When Co$_{6}$Pd (C2/m, no. 12) is calculated with PET-OMat-S (machine-learned potential), the modulus of rigidity (Hill average) is 85.34 GPa, the E$_{Hill}$ is 221.1 GPa, the Poisson's ratio (Hill) is 0.296, the polycrystalline longitudinal sound velocity is 5.588 km s⁻¹, the aggregate shear-wave velocity V$_{S}$ is 3.010 km s⁻¹ and the Debye temperature Θ$_{D}$ from the average sound velocity is 442.1 K.
We ran MACE-MPA-0 (machine-learned potential) on Cr2W5 (C2/m) and found that its modulus of rigidity (Hill average) is 127.4 GPa, its E$_{Hill}$ is 339.2 GPa, its Poisson's ratio (Hill) is 0.332, its polycrystalline longitudinal sound velocity is 5.568 km s⁻¹, its aggregate shear-wave velocity V$_{S}$ is 2.796 km s⁻¹ and its Debye temperature Θ$_{D}$ from the average sound velocity is 379.4 K.
When Ag$_{2}$Cu$_{3}$ (I4/mmm, no. 139) is calculated with EAM (force field), the modulus of rigidity (Hill average) is 28.48 GPa, the E$_{Hill}$ is 79.01 GPa, the C$_{11}$ is 156.6 GPa, the C$_{12}$ is 84.55 GPa, the C$_{13}$ is 111.9 GPa and the C$_{33}$ is 121.2 GPa.
When neptunium diselenide (P4/nmm, no. 129) is calculated with MACE-MPA-0 (machine-learned potential), the modulus of rigidity (Hill average) is 32.37 GPa, the E$_{Hill}$ is 84.61 GPa, the C$_{11}$ is 116.3 GPa, the C$_{12}$ is 55.04 GPa, the C$_{13}$ is 46.69 GPa and the C$_{33}$ is 128.2 GPa.
We ran EAM (force field) on Co$_{5}$Ni$_{3}$PdPt (Amm2, no. 38) and found that its modulus of rigidity (Hill average) is 60.44 GPa, its E$_{Hill}$ is 163.1 GPa, its Poisson's ratio (Hill) is 0.350, its polycrystalline longitudinal sound velocity is 4.893 km s⁻¹, its aggregate shear-wave velocity V$_{S}$ is 2.353 km s⁻¹ and its Debye temperature Θ$_{D}$ from the average sound velocity is 346.5 K.
We ran SevenNet-0 (machine-learned potential) on MgN$_{2}$Ti (R-3m, no. 166) and found that its modulus of rigidity (Hill average) is 105.5 GPa, its E$_{Hill}$ is 264.3 GPa, its C$_{11}$ is 347.4 GPa, its C$_{12}$ is 101.5 GPa, its C$_{13}$ is 92.47 GPa and its C$_{33}$ is 337.2 GPa.
When Ag$_{6}$CaPb$_{2}$ (P4/mmm, no. 123) is calculated with MACE-MPA-0 (machine-learned potential), the modulus of rigidity (Hill average) is 12.03 GPa, the E$_{Hill}$ is 33.16 GPa, the C$_{11}$ is 52.77 GPa, the C$_{12}$ is 44.66 GPa, the C$_{13}$ is 41.92 GPa and the C$_{33}$ is 48.76 GPa.
We ran SevenNet-l3i5 (machine-learned potential) on InPdSr (Pnma, no. 62) and found that its modulus of rigidity (Hill average) is 12.46 GPa, its E$_{Hill}$ is 34.50 GPa, its Poisson's ratio (Hill) is 0.384, its polycrystalline longitudinal sound velocity is 3.157 km s⁻¹, its aggregate shear-wave velocity V$_{S}$ is 1.368 km s⁻¹ and its Debye temperature Θ$_{D}$ from the average sound velocity is 156.0 K.